| Compound | Case | Method | Remark | Result |
|---|---|---|---|---|
| m-Hf0.5Zr0.5O2 (001) slab in vacuum (P21/c, 6 cation layers) | Hf and Zr in alternate planes, 2×1 cell, bare, doped with 2 Y for Hf and 1 O vacancy per 53 Å² cell, dopants in the second cation layer at the face with the lower vacuum level before doping | r²SCAN+rVV10 | not checked against measurements; the k-mesh can miss a band edge | IP (face with the higher vacuum level prior to doping) 8.13 eV; vacuum level minus VBM at the face whose vacuum level was lower before doping 8.25 eV; χ at the face whose vacuum level was higher before doping 4.25 eV; EA of the face with the lower vacuum level before doping 4.37 eV; calculated bandgap (counting any surface states) 3.89 eV |
| 6-cation-layer unsupported (101) slab of anatase TiO2 (space group I41/amd) | 2×1 cell, bare, doped with 2 La for Ti and 1 O vacancy per 39 Å² cell, dopants in the middle layers | one-shot HSE06 on r²SCAN+rVV10 orbitals and geometries | not checked against measurements; the k-mesh can miss a band edge | ionisation energy on the higher-vacuum-level side 8.50 eV; surface ionization potential on the side where the vacuum level lies lower 7.86 eV |
| a free-standing (101) film of 6 cation layers cut from rutile (P42/mnm) GeO2 | 2×1 cell, with 6 H2O taken up on each face per 46 Å² cell | one-shot HSE06 on r²SCAN+rVV10 orbitals and geometries | this method missed its lab check; some molecules are loosely bound and turn easily; sensitive to the arrangement of H; the k-mesh can miss a band edge | ionization energy from the bulk VBM averaged over both surfaces 7.17 eV |
| a free-standing (111) film of 6 cation layers cut from polar orthorhombic (Pca21) ZrO2 | polar axis c, with 1 × (OH⁻ added on the positive face and H⁺ added on the negative face), doped with 2 Gd for Zr and 1 O vacancy per 46 Å² cell, dopants in the outermost cation layer at the polarization's negative face | one-shot HSE06 on r²SCAN+rVV10 orbitals and geometries | not checked against measurements; includes a lasting rearrangement of the host; sensitive to the arrangement of H; the k-mesh can miss a band edge; 4f levels left out | ionization potential (IP) on the positive-polarization side 7.29 eV; IP on the negative side of the polarization 6.12 eV; χ (P⁺ surface) 2.06 eV; EA (negative polar face) 0.89 eV; calculated bandgap (counting any surface states) 5.23 eV |
| m-ZrO2 (111) slab in vacuum (P21/c, 6 cation layers) | bare, doped with 2 Al for Zr and 1 O vacancy per 49 Å² cell, dopants in the second cation layer | r²SCAN+rVV10 | not checked against measurements; the k-mesh can miss a band edge | ionization energy of the surface near the dopants 6.95 eV; ionization energy (IE) on the side opposite the dopants 7.12 eV; χ (dopant-side surface) 2.79 eV; χ (surface far from the dopants) 2.96 eV; calculated bandgap (counting any surface states) 4.16 eV |
| a free-standing (110) film of 4 cation layers cut from rutile (P42/mnm) SnO2 | 2×1 cell, with 2 HF taken up on each face per 43 Å² cell | one-shot HSE06 on r²SCAN+rVV10 orbitals and geometries | not checked against measurements; sensitive to the arrangement of H; the k-mesh can miss a band edge | ionisation energy (mean of both faces) 9.55 eV; electron affinity averaged over both surfaces 6.21 eV; calculated bandgap (counting any surface states) 3.35 eV |
| unsupported 6-cation-layer ZrO2 (101) slab cleaved from the tetragonal P42/nmc phase | indexed on a 3.6 × 3.6 × 5.2 Å cell, bare, doped with 2 Lu for Zr and 1 O vacancy per 45 Å² cell, dopants in the second cation layer | one-shot HSE06 on r²SCAN+rVV10 orbitals and geometries | not checked against measurements; the k-mesh can miss a band edge; 4f levels left out | ionization energy of the surface near the dopants 6.93 eV; ionization energy (IE) on the side opposite the dopants 7.89 eV; χ (dopant-side surface) 1.44 eV; χ (surface far from the dopants) 2.40 eV; calculated bandgap (counting any surface states) 5.49 eV |
| 12-cation-layer unsupported (110) slab of anatase TiO2 (space group I41/amd) | with 3 H2O taken up on each face per 25 Å² cell | r²SCAN+rVV10 | not checked against measurements; some molecules are loosely bound and turn easily; sensitive to the arrangement of H; the k-mesh can miss a band edge | ionisation energy on the higher-vacuum-level side 6.18 eV; surface ionization potential on the side where the vacuum level lies lower 6.12 eV; electron affinity χ on the side with the higher vacuum level 3.44 eV; lower-vacuum-level-side electron affinity 3.38 eV; calculated bandgap (counting any surface states) 2.74 eV |
| (0001)-cut slab of B4 (wurtzite, P63mc) GaN with 7 cationic layers and vacuum on both sides | 2×2 cell, with 3 × (OH⁻ added on the positive face and H⁺ added on the negative face), doped with 1 Y for Ga per 35 Å² cell, dopants in the outermost cation layer at the polarization's negative face | one-shot HSE06 on r²SCAN+rVV10 orbitals and geometries | not checked against measurements; sensitive to the arrangement of H; the k-mesh can miss a band edge | ionization potential (IP) on the positive-polarization side 5.69 eV; IP on the negative side of the polarization 5.06 eV; χ (P⁺ surface) 2.63 eV; EA (negative polar face) 2.00 eV; calculated bandgap (counting any surface states) 3.06 eV |
| a free-standing (100) film of 6 cation layers cut from antipolar orthorhombic (Pbca) Hf0.5Zr0.5O2 | indexed on a 10.0 × 5.2 × 5.1 Å cell, Hf and Zr in alternate planes, with 2 NH3 taken up on each face per 27 Å² cell | r²SCAN+rVV10 | not checked against measurements; sensitive to the arrangement of H; the k-mesh can miss a band edge | ionisation energy (mean of both faces) 4.63 eV |
| free-standing ZrO2 slab (parent phase: polar orthorhombic Pca21, orientation: (001), cation layers: 3) | polar axis c, bare | HSE06 on r²SCAN+rVV10 geometries | not checked against measurements; it may have no barrier to the lower form; only metastable; the k-mesh can miss a band edge | ionization potential (IP) on the positive-polarization side 5.56 eV; IP on the negative side of the polarization 8.01 eV; χ (P⁺ surface) 2.02 eV; EA (negative polar face) 4.47 eV; calculated bandgap (counting any surface states) 3.54 eV |
| unsupported 6-cation-layer Hf0.5Zr0.5O2 (101) slab cleaved from the tetragonal P42/nmc phase | indexed on a 3.6 × 3.6 × 5.2 Å cell, Hf and Zr in alternate planes, bare, doped with 2 Sm for Hf and 1 O vacancy per 45 Å² cell, dopants in the second cation layer | r²SCAN+rVV10 | not checked against measurements; the k-mesh can miss a band edge; 4f levels left out | ionization energy of the surface near the dopants 5.89 eV; ionization energy (IE) on the side opposite the dopants 7.15 eV; χ (dopant-side surface) 2.04 eV; χ (surface far from the dopants) 3.30 eV; calculated bandgap (counting any surface states) 3.85 eV |